Computed values

Compound & Symmetry & Case & Functional & Remark & E_surf [J m⁻²] \\
\hline
(110) CoRh surface & P4mm & 3.7 Å film & PET-OMat-S (machine-learned potential) & - & 2.33 \\
(001) Ca₂SrTe₃ surface & Immm & 20.4 Å film & PBEsol & - & 0.71 \\
LuPO4 & I41/a & (001) surface, 5.5 Å film & HISS & doubtful: it includes the strain energy of another functional's geometry & 0.83 \\
(0001) Ca₃N₃W surface & P6₃/m & 12.5 Å film & N12 & doubtful: it includes the strain energy of another functional's geometry & 0.59 \\
(100) MoSiZr surface & Pnma & 13.9 Å film & HSE06 & doubtful: it includes the strain energy of another functional's geometry & 3.13 \\
(101̄0) Co₄TaW surface & P6₃mc & 12.1 Å film & r²SCAN & - & 3.15 \\
(101̄0) O₆SnTi₂ surface & P3̄1m & 13.0 Å film & HSE06 & - & 1.75 \\
(001) Na₄O₅U surface & I4/m & 6.9 Å film & PBEsol & - & 0.55 \\